Computed values

HSE06 hybrid DFT predicts that Ba₄Ac₂GeTe₅ (space group P3̄m1) has a computed E_g of 0.68 eV.
r2SCAN+U gives Y2ZnMnO6 (space group P21/c) a computed E_g of 2.45 eV.
r2SCAN meta-GGA gives RbCoS2 (space group Cmcm) a computed E_g of 0.34 eV.
HSE06 hybrid DFT predicts that BeTiN2 (space group P3m1) has a computed E_g of 2.24 eV.
HSE06 hybrid DFT predicts that LiIn₂AlCl₆ (space group Fm3̄m) has a computed E_g of 4.12 eV.
GW (G₀W₀@r2SCAN) predicts that BaHf₂O₅ (space group Cmmm) has a computed E_g of 5.33 eV.
r2SCAN+rVV10 predicts that PtAl₂I₈ (space group C2/m) has a computed E_g of 1.85 eV.
HSE06 hybrid DFT predicts that cubic cesium hexaiodotitanate has a computed E_g of 1.79 eV. Experimentally, it has a band gap of 1.02 eV.
HSE06 hybrid DFT gives La₂GeICl (space group R3m) a computed E_g of 0.78 eV.
HSE06 hybrid DFT gives SiH3Br (space group Cmc21) a computed E_g of 5.96 eV.
HSE06 hybrid DFT gives elpasolite Cs₂KInF₆ (space group Fm3̄m) a computed E_g of 7.82 eV.
HSE06 hybrid DFT gives Cs2LiInF6 (space group P-3m1) a computed E_g of 7.82 eV.
HSE06 hybrid DFT gives Rb₄OI₂ (space group I4/mmm) a computed E_g of 1.99 eV.
evGW0 gives CsGaS2-mC16 (space group C2/c) a computed E_g of 5.25 eV.
HSE06 hybrid DFT gives KV₂O₅ (space group Cc) a computed E_g of 3.16 eV.
HSE06 hybrid DFT predicts that ZrIBr (space group R3m) has a computed E_g of 1.05 eV.
r2SCAN meta-GGA predicts that RuIrCu₂Zn₄ (space group P4/mmm) has a computed E_g of 0.00 eV.
HSE06 hybrid DFT gives LaTiSbO₆ (space group C2) a computed E_g of 4.76 eV.
r2SCAN+rVV10 gives Na₂DyInSe₄ (space group R3̄m) (remark: 4f levels left out) a computed E_g of 1.75 eV.
r2SCAN meta-GGA predicts that CePd₂Al₇ (space group Cmmm) has a computed E_g of 0.00 eV.
PBE0 predicts that lithium rubidium sulphate (space group Pna2₁) has a computed E_g of 7.83 eV.
DFT (PBE) gives CoIn3 (space group P42/mnm) a computed E_g of 0.00 eV.
an optimally tuned hybrid with spin-orbit coupling predicts that dirubidium peroxide (space group Immm) has a computed E_g of 5.32 eV.
r2SCAN+U gives BaFeGaO₄ (space group P6₃) a computed E_g of 3.24 eV.
r2SCAN meta-GGA predicts that Pr₂CoAlO₆ (space group C2/m) (nonmagnetic calculation) (remark: 4f levels left out) has a computed E_g of 1.82 eV.
optB86b-vdW predicts that disilver carbonate (space group Cmcm) has a computed E_g of 0.46 eV. Experimentally, Ag2CO3 (monoclinic, P21/m) has a band gap of 2.5 eV.
HSE06 hybrid DFT gives BaIrP (space group P2₁3) a computed E_g of 0.00 eV.
HSE06 hybrid DFT gives RbBaF3 (space group R-3) a computed E_g of 7.64 eV.
HSE06 hybrid DFT gives potassium dicyanamide (space group P6̄2m) a computed E_g of 3.65 eV.
r2SCAN+rVV10 predicts that ordered Rb₀.₅Na₀.₅HgCl₃ (space group Pmn2₁) has a computed E_g of 2.61 eV.
r2SCAN meta-GGA predicts that KCuI₃ (space group C2/m) has a computed E_g of 0.31 eV.
r2SCAN meta-GGA predicts that KCu₂F₅ (space group I4/mmm) has a computed E_g of 1.19 eV.